Computed values

## ZrMoTe8 (P422, no. 89), (100) facet, 13.1 Å thick film
revPBE results
work function: 4.56 eV

## rock-salt titanium nitride (Fm-3m, no. 225), (001) facet, 6.3 Å thick film
GGA-PBEsol results
work function: 2.95 eV
measured: TiN (Fm-3m): work function = 4.7 eV